First-principles data

At the DFT (r2SCAN) level, NbVNi₆ (Pmm2) shows a Nb 4d projected DOS at the Fermi level (states/eV per Nb atom) of 0.56, a V 3d projected DOS at the Fermi level (states/eV per V atom) of 1.35 and a Ni 3d projected DOS at the Fermi level (states/eV per Ni atom) of 0.57.